r2SCAN run on Li2Fe3Ir8Al3(210) slab (Pm-3m) finished: surface energy per unit area = 2.69 J/m^2
r2SCAN+rVV10 run on KPb12MoS14(301) slab (P1) finished: surface energy per unit area = 0.42 J/m^2
r2SCAN run on CaMgSi (P6_3/mmc) finished: mass density = 2.23 g/cm3, cohesive energy (E_coh) = 3.23 eV atom⁻¹, total DOS at the Fermi energy = 0.106 per eV per atom
r2SCAN+rVV10 run on TlInSeS (R3m) finished: bulk modulus K = 53 GPa
r2SCAN run on Cs2PbW3O12 (R32) finished: mass density = 6.98 g/cm3, energy above the convex hull of competing phases = -3 meV per atom, cohesive energy (E_coh) = 5.62 eV atom⁻¹
r2SCAN run on Ba2FeWO8 (I-4) finished: mass density = 5.45 g/cm3, energy above the convex hull of competing phases = 28 meV per atom, cohesive energy (E_coh) = 5.64 eV atom⁻¹
HSE06+D3 run on Cs2GaAsS (C2/m) finished: calculated band gap = 2.64 eV
r2SCAN+rVV10 run on orthorhombic Pb2MgWO6 finished: E_form = -2.15 eV atom⁻¹
r2SCAN run on ScPtAl (Pnma) finished: net magnetization = 0.00 μ_B/atom
r2SCAN run on Ti6AlGe(0001) slab (P-6m2) finished: surface energy per unit area = 2.05 J/m^2
HSE06 run on MgHfF6 (Fm-3m) finished: calculated smallest valence-to-conduction band separation at the same k-point = 9.73 eV
r2SCANh run on Cd31Be7Ga2S40 (P1) finished: calculated E_g (with SOC) = 0.87 eV, mass density = 4.53 g/cm3, energy above the convex hull of competing phases = 50 meV per atom
r2SCAN run on Ti3C (P-6m2) (remark: the magnetic order is undecided) finished: net magnetization = 0.00 μ_B/atom
r2SCAN+U+rVV10 run on Pb2Mn3O8 (R-3m) finished: mass density = 6.76 g/cm3, energy above the convex hull of competing phases = 48 meV per atom
r2SCAN run on CaNi5Pt42(0001) slab (P-6m2) finished: surface energy per unit area = 1.25 J/m^2
r2SCAN run on Ti2TaAu2B4 (P21/m) finished: atomic volume = 11.7 Å3/atom
r2SCAN run on Ta3AuC2 (P-3m1) finished: atomic volume = 13.6 Å3/atom
r2SCAN+rVV10 run on TbLuBr3 (C2/m) finished: bulk modulus K = 30 GPa
HSE06 run on wurtzite BP finished: calculated band gap = 1.68 eV [measured: BP (adamantine, F-43m): band gap 2.0 eV (300 K)]
r2SCAN+rVV10 run on Sr4AcAsSe4(310) slab (I4/m) finished: E_vac − E_VBM = 3.48 eV
HSE06 run on KNaNb2O6 (P4mm) finished: calculated band gap = 3.03 eV
r2SCAN run on Sc2V2C3 (C2/m), neutral C vacancy finished: change in net magnetic moment per vacancy = 0.00 μ_B
r2SCAN run on Mg5PdCd4Si10P20 (I-4) finished: atomic volume = 20.7 Å3/atom
r2SCAN run on Hf4AsTe7 (P3m1) finished: shear modulus μ = 15 GPa, E = 37 GPa
r2SCANh run on HgBe3Te4 (P-43m) finished: net magnetization = 0.00 μ_B/atom
r2SCAN+rVV10 run on CsY3Te4 (R3m) finished: shear modulus μ = 23 GPa, E = 58 GPa
r2SCAN run on HfNi2Zn3 (P6/mmm) finished: net magnetization = 0.00 μ_B/atom
HSE06 run on Lu2HfS5 (Cmcm) finished: calculated band gap = 2.74 eV
r2SCAN run on SrLa22ThOTe47 (P1), (001) surface finished: r2SCAN molecular adsorption energy of NH3 = -1.22 eV
HSE06 run on K4NaCuO3 (Immm) finished: calculated band gap = 2.93 eV
r2SCAN run on LaLu3Cr6O24 (C2) finished: shear modulus μ = 28 GPa, E = 76 GPa
HSE06 run on InGa3Te4 (P2/m) finished: calculated band gap = 1.45 eV